Benchmark for TlSCN (Pbcm)

Formation energy: calculated: DFT-PBEsol 0.099 eV/atom; DFT-r2SCAN -0.007 eV/atom; r2SCAN+rVV10 -0.005 eV/atom; PET-MAD-S 1.6 (machine-learned potential) -0.063 eV/atom | measured: 6.8 kcal/mol, or 0.0737 eV/atom (formation enthalpy, single crystal, 298 K)
Density: calculated: r2SCAN+rVV10 5.24 g/cm³; DFT-r2SCAN 5.02 g/cm³ | measured: 4.954 g/cm³ (orthorhombic, 303 K)